## wurtzite CdSe (P63mc)
DFT-PBEsol results
lattice parameter along the a axis: 4.308 Å
c: 7.030 Å
calculated density: 5.624 g/cm³
⟨d_NN⟩: 2.636 Å
shortest center-to-vertex distance in the Se coordination polyhedron: 2.636 Å
distance from Se to its farthest first-shell neighbor: 2.641 Å
measured: a = 4.299, c = 7.011 Å (wurtzite), density = 5.66 g/cm³ (cadmoselite, wurtzite type, X-ray density)

## orthorhombic K2CuSb (Cmcm, #63), +1% equibiaxial strain in (001)
PBE+D3 results
computed minimum vertical band gap: 1.288 eV

## L10-ordered MnGa, +1% equibiaxial strain in (001)
DFT-PBE results
volume: 13.5 Å^3/atom

## monoclinic HfSn2N4 (Pm, #6)
DFT-PBEsol results
Hf-site bond length averaged over the 4 nearest neighbours: 2.052 Å

## tetragonal gadolinium niobate (I41/amd, #141)
DFT-PBEsol results
total magnetic moment per atom: 1.17 Bohr magnetons per atom

## hexagonal CaAgGe (P-62m, #189), +1.5% equibiaxial strain in (0001)
DFT-r2SCAN results
density of electronic states g(E) within roughly 0.2 eV on either side of the Fermi level: 0.552 states/eV per atom
ΔE vs. the undeformed cell: 3.129 meV atom⁻¹
⟨σ_∥⟩ (tension positive): 1.488 GPa

## orthorhombic TiHf2O6 (C222, #21)
HSEsol results
computed minimum vertical band gap: 6.122 eV

## CdHgSTe (R3m), at 1 GPa
PBEsol+D3 results
lowest q = 0 optical phonon frequency ν_opt (minus sign if imaginary): 15.08 cm⁻¹